With RPBE + defect scattering theory, we obtain for off-center substitutional C at the Si site in Pt₂Si (diplatinum silicide) (I4/mmm) (remark: not checked against measurements; may not be converged with the cell's size; spin-orbit coupling would change it) a residual resistivity in the dilute limit (averaged over directions) of 6.22 μΩ cm per at.%.

Calculations on the dissociation of adsorbed CO₂ into adsorbed CO and O on O-precovered Ru(0001) (5.9 O atoms per nm²) (1.02 nm² cell) with RPBE//rev-vdW-DF2 (remark: not checked against measurements) yield a reaction energy (each species adsorbed separately) of -0.38 eV.

Calculations on the gas-phase reaction Cu(guan)2 → Cu(guan) + guan (guan: N,N'-diisopropyl-2-dimethylamidoguanidinato) with a collision-limit estimate on PBE0-D3(BJ) (remark: not checked against measurements) yield a log10 of an upper bound on the high-pressure rate constant in s⁻¹ (200 °C) of -11.0, a log10 of an upper bound on the high-pressure rate constant in s⁻¹ (300 °C) of -5.4 and a log10 of an upper bound on the high-pressure rate constant in s⁻¹ (400 °C) of -1.4.

With rev-vdW-DF2, we obtain for one Ge atom replacing one Al atom 2.9 Å under the Al-terminated (100) face of NiAl (remark: this method missed its lab check on pure metals) a segregation energy (from the like site 5.7 Å deep, negative if this site is favored) of 0.05 eV.

With ωB97X-D3(BJ), we obtain for the product complex of the gas-phase protolysis Al(N(CH3)2)3 + HI → Al(N(CH3)2)2I + HN(CH3)2 (singlet) a H-N distance (bond that the reaction forms) of 1.02 Å and a H-N Mayer bond order (bond that the reaction forms) of 0.93.

Calculations on an O atom (bonded to 2 In and 2 Zn at 2.09 to 2.13 Å) in amorphous InGaZnO4 (cooled at 3 K/ps) (defect-free, quenched sample 8) with HSE06 on r2SCAN geometries (remark: such values missed their lab check; a learned potential made the glass) yield a quadrupole coupling C_Q of ¹⁷O of 3.90 MHz.

Calculations on Mo-substituted ZnO (P63mc, Zn-site dopant fraction 2.78%, dopant concentration 1.2×10²¹ cm⁻³) (periodic array of neutral dopants, at the undoped r2SCAN lattice, site symmetry 3m) with r²SCAN (remark: the same calculation in HSE06 missed its lab check) yield a change from spin-orbit coupling in the optical effective mass (undoped host with as many electrons in rigid bands) of 0.0 %.

With PBEsol, we obtain for AuMg₃ (P6₃/mmc) (r2SCAN structure) a product ρλ of resistivity and mean free path (constant mean free path, along a) of 12.7 ×10⁻¹⁶ Ω m², a product ρλ of resistivity and mean free path (constant mean free path, along c) of 19.5 ×10⁻¹⁶ Ω m² and a product ρλ of resistivity and mean free path (constant mean free path, from the conductivity's mean over directions) of 14.4 ×10⁻¹⁶ Ω m².

With scalar-relativistic Hartree-Fock, we obtain for a pair of neutral Mn and Lu atoms in vacuum (lowest electronic state found, relative to the separate atoms) (remark: not checked against measurements) an interaction energy (2.2 Å apart) of 2.174 eV.

With rev-vdW-DF2//r2SCAN+rVV10, we obtain for the etch step *W + *F → WF(g) (the W is an adatom, and takes F from the terrace) on W(110) with a terrace F density of 0.9 per nm² (1.13 nm² cell) (remark: not checked against measurements; a structure isn't fully relaxed) a reaction energy (to the adsorbed products, before desorption) of 0.09 eV.

Calculations on the reaction SiCl2(g) → SiCl2* (addition to dangling bonds; the Si atom bridges the two sites) at two neighbouring rebonded atoms at a step's foot (bare Si and bare Si) on otherwise H-passivated Si(001)-2×1 surface with rebonded SB steps (4.73 nm² cell) with ωB97M-V//r2SCAN+rVV10 (remark: not checked against measurements) yield a reaction energy (from the separated reactants to the product) of -3.25 eV.

Calculations on vacant O site near the junction of SiO₂ with the (001) surface of Si (5.9 Å into the amorphous SiO2 from interface 1, total charge 0, reaction: Si-Si + HF → Si-F + H-Si) with HSE06 (remark: one path at one site in one model; not checked against measurements) yield an energy of the initial state relative to the neutral site alone and HF in the gas of 0.91 eV, an energy of the transition state relative to the neutral site alone and HF in the gas of 1.71 eV and an energy of the final state relative to the neutral site alone and HF in the gas of -0.98 eV.

Calculations on the CH₃CNHCH₃ adsorbate on the Ni/Si-terminated NiSi(111) facet with rev-vdW-DF2 (remark: this method missed its lab check) yield a formation energy (against CH4(g), NH3(g) and H2(g)) of 1.62 eV.

With transition-state theory on rev-vdW-DF2//r2SCAN+rVV10, we obtain for the reaction OH* + EtSH → SEt* + H2O (EtSH = ethanethiol) on amorphous HfO2 with 6.7 OH per nm² (1.19 nm² cell, gas at 10 Pa) (remark: not checked against measurements; one patch of a glass that a learned potential made) a Arrhenius activation energy of desorption of the gaseous product (250 °C) of 0.71 eV and a log10 of the rate constant of desorption of the gaseous product in s⁻¹ (250 °C) of 9.5.

Calculations on (2,4-dimethylpentadienyl)(ethylcyclopentadienyl)ruthenium adsorbed on β-Si3N4(0001) with 6.0 OH and 6.0 NH per nm² (1.50 nm² cell, gas at 10 Pa) with transition-state theory on rev-vdW-DF2//r2SCAN+rVV10 (remark: not checked against measurements; the slab has a lower form) yield a log10 of the equilibrium fractional coverage by the intact molecule, ignoring reactions (250 °C) of -6.7.

With r2SCAN+rVV10, we obtain for polar orthorhombic (Pca21) HfO2 with Zr on 75% of the cation sites (stress-free, one quasi-random Zr24Hf8O64 cell, lowest unconstrained path found for polarization reversal in 32 formula units) a volume per cation site (at the transition state) of 33.78 Å³ and a calculated band gap (at the transition state) of 4.75 eV.

Calculations on an In atom (bonded to 5 O; 2.66 Å from the defect) at interstitial H (charge +1; as a hydroxyl; nearest metals Ga at 2.4 Å, Ga at 2.5 Å, Ga at 2.6 Å, Ga at 2.6 Å and In at 2.7 Å) in amorphous mixed oxide of indium, gallium and zinc in the atomic proportions 1:4:1 with r²SCAN (remark: not checked against measurements; a learned potential made the glass; without the cell's charged background, about 0.2 eV higher per unit of positive charge; with the core hole its sign may differ) yield an initial-state In 1s binding-energy shift (relative to its element's mean in the defect-free film) of 0.20 eV and an initial-state In 1s binding-energy shift (relative to the same atom without the defect) of 0.18 eV.

With r²SCAN, we obtain for heavily doped InGaZnO₄ (R3m) in which 1.4×10²¹ hafnium atoms per cm³ replace 11.1% of the indium atoms (crystal with Ga and Zn in separate layers, periodic array of neutral dopants, at the undoped r2SCAN lattice, site symmetry m, no spin-orbit coupling) (remark: the same calculation in HSE06 missed its lab check; another form is close in energy, and other methods may prefer it) a calculated change in the band gap on doping (between the host-like band edges) of 0.036 eV.

With ωB97X-D3(BJ), we obtain for gaseous SiH3(Me-amd) (name: (N,N'-dimethylacetamidinato)silane) a zero-point energy of 4.316 eV.

Calculations on a Cl atom (bonded to Mo, and to Ir of the surface; Cl-Mo 2.57 Å, Cl-surface Ir 2.39 Å; one of 2 alike) of intact adsorbed MoCl5 on uncovered (111) face of iridium (coverage 0.98 per nm²) with r2SCAN ΔSCF on r2SCAN+rVV10 geometries (remark: not checked against measurements; may be in another magnetic state) yield a core-level Cl 2p3/2 binding-energy shift (relative to Cl bonded to H in gaseous HCl, after adding the adsorbate-free surface's work function) of -4.11 eV, an initial-state part of the Cl 2p3/2 shift (relative to Cl bonded to H in gaseous HCl, after adding the adsorbate-free surface's work function) of 0.68 eV and a final-state (screening) part of the Cl 2p3/2 shift (relative to Cl bonded to H in gaseous HCl, after adding the adsorbate-free surface's work function) of -4.79 eV.

With transition-state theory on r2SCAN+rVV10 (no better than guessing on published processes), we obtain for the initial uptake of AlCl3 with no inhibitor on bare Ru(0001) surface relative to amorphous SiO₂ with 4.1 OH nm⁻² (precursor at 10 Pa) (remark: this method missed its lab check on sticking probabilities; first steps on ideal surfaces, not a film's selectivity; one patch of a glass that a learned potential made; the reference surface relaxed to a lower form; the slab has a lower form; this approach missed its lab check on selectivity; uptake on Ru(0001) may be too high; uptake on SiO2 may be too high) a log10 of the uptake rate on Ru(0001) over that on SiO2 (150 °C) of 0.0, a log10 of the uptake rate on Ru(0001) over that on SiO2 (250 °C) of 0.0 and a log10 of the uptake rate on Ru(0001) over that on SiO2 (350 °C) of 0.0.

With r2SCAN+rVV10, we obtain for polar orthorhombic (Pca21) ZrO2 with Si on 6.25% of the cation sites and Ce on 6.25% of the cation sites (stress-free, one quasi-random Zr28Si2Ce2O64 cell, single domain, axis 1 the long one and 3 along the polarization as counted from fluorite) (remark: not checked against measurements) an elastic constant C44 of 73 GPa, an elastic constant C55 of 64 GPa and an elastic constant C66 of 96 GPa.

Calculations on the reaction SiH2* → SiH* + H* (decomposition of an adsorbed fragment; the group's H moves to a surface Si atom that is two bonds from its site) bridging the two atoms of one dimer (Si and Si) on otherwise clean (2×1)-Si(001) with a lone P atom right below the active site (2.36 nm² cell) with rev-vdW-DF2//r2SCAN+rVV10 (remark: not checked against measurements) yield a reaction energy of -0.20 eV.

With r2SCAN + SOC + Boltzmann transport with a constant mean free path, we obtain for Re₃Ge₇ (Cmcm) (r2SCAN structure, axes a < b < c) (remark: the same calculation in r2SCAN missed its lab check; so anisotropic that a polycrystal's value can lie far from the mean) an ordinary weak-field Hall coefficient at 295 K (negative if electron-like) (field along a) of -50.2 ×10⁻¹⁰ m³/C, an ordinary weak-field Hall coefficient at 295 K (negative if electron-like) (field along b) of -7.79 ×10⁻¹⁰ m³/C, an ordinary weak-field Hall coefficient at 295 K (negative if electron-like) (field along c) of -4.40 ×10⁻¹⁰ m³/C and an ordinary weak-field Hall coefficient at 295 K (negative if electron-like) (averaged over directions) of -20.8 ×10⁻¹⁰ m³/C.

With ωB97M-V//r2SCAN+rVV10, we obtain for the etch step (*O)2(*S)SiF + HF(g) + HF(g) → (*O)(*S)SiF2 + *OH + HF(g) (HF breaking the Si-O back bond, with a second HF as the proton's relay; S in place of one of the site's O neighbours) on α-cristobalite SiO2(101) with 4.9 single silanols per nm² (1.63 nm² cell) (remark: not checked against measurements) a co-adsorption energy of both molecules before reaction (negative if bound) of -1.19 eV, a reaction energy (from the separated reactants to the separated products) of 0.15 eV, a reaction energy (from the separated reactants to the separated products, at the best site found) of -0.29 eV and a reaction energy (from the separated reactants to the adsorbed products, before desorption) of -0.41 eV.

With r2SCAN on r2SCAN+rVV10 geometries, we obtain for the reaction Si-O + H2 → Si-H + H-O of one molecule with one Si-O bond in borophosphosilicate glass with three B and two P to 14 Si (modelled as Si28B6P4O75) (lowest found in a search over such bonds) (remark: barely checked against measurements; the glass is a bond-switching model; probably about 0.2 eV too low, to judge by coupled cluster on molecules; a higher saddle may lie on the way) a transition-state energy (relative to the free gas and the empty glass) of 1.76 eV.

Calculations on an O atom (bonded to 1 In and 2 Ga; 3.75 Å from the defect) at interstitial H (charge -1; as H on metal; nearest metals In at 1.9 Å, In at 2.0 Å, Ga at 2.6 Å, In at 2.9 Å and Ga at 3.4 Å) in amorphous In-Ga oxide (In:Ga = 1:1) with HSE06 on r2SCAN geometries (remark: such values missed their lab check; a learned potential made the glass; usually not the lowest form at this charge; includes a lasting rearrangement of the glass) yield a quadrupole coupling C_Q of ¹⁷O of 6.17 MHz.

With ωB97X-D3(BJ), we obtain for the gas-phase ligand exchange Ni(CH2CHCH2)Cp + SiH2Cl2 → NiHCp + SiHCl2CH2CHCH2 an activation entropy at 298 K and 1 bar (from separated reactants, singlet path) of -176.9 J/(mol K) and a zero-point contribution to the activation enthalpy (from separated reactants, singlet path) of 0.8 kJ/mol.

With r2SCAN + Boltzmann transport with electron-phonon scattering, we obtain for β-Pd₃Mg (Pm-3m) (remark: this method missed its lab check) a phonon-limited resistivity at 295 K of 8.31 μΩ cm and an electron mean free path at 295 K, as ρλ over the phonon-limited resistivity of 9.89 nm.

With r²SCAN, we obtain for an interstitial chlorine atom (Clᵢ) in Al₃Sc (scandium trialuminide) (Pm-3m) (most stable site, Cl next to 4 Al and 2 Sc, host Al displaced off the lattice sites) (remark: rough, from a coarse k-mesh) a relaxation volume of 30.2 Å³.

With r²SCAN, we obtain for Sb-substituted polar orthorhombic Hf₀.₅Zr₀.₅O₂ with Sb on 18.8% of cation sites and 4.69% of the O sites vacant to compensate it (stress-free, one quasi-random Hf13Zr13Sb6O61 cell, uniform polarization reversal with oxygen crossing the cation planes, through Pbcm) (remark: not checked against measurements) a switching barrier of 179.9 meV per formula unit, an energy of the reversed state relative to the start, with the dopants left in place of 63.4 meV per formula unit and a spontaneous polarization (half the charge switched along c) of 74.8 μC/cm².

Calculations on AlCl₃/θ-TaN(0001), bare Ta termination (coverage 1.12 per nm², intact) with r2SCAN+rVV10 (remark: the surface is metastable, as it has a lower form; at best metastable, as a reacted form is lower in r2SCAN+rVV10) yield a net Bader charge on the adsorbate of -0.84 e and a work function change on adsorption of -0.35 eV.